DFT results

| formula | symmetry | case | theory | result |
|---|---|---|---|---|
| Ga2InP2Sb | No. 44 | - | HSE | longest distance from Ga to its first shell of neighbours 2.599 Å |
| ordered In0.75Ga0.25Se0.25S0.75 | No. 6 | ε_biax = -1% in the (001) plane | HSE | longest distance from Ga to its first shell of neighbours 2.677 Å; strain normal to the (001) plane 0.283 % |
| ordered In0.5Ga0.5S | No. 11 | ε_biax = +2.4% in the (010) plane | HSE | longest distance from Ga to its first shell of neighbours 2.370 Å; strain normal to the (010) plane -0.179 % |
| GaAlP2 | C2/m | at 2 GPa | r²SCAN | longest distance from Ga to its first shell of neighbours 2.491 Å; change in volume -2.337 % |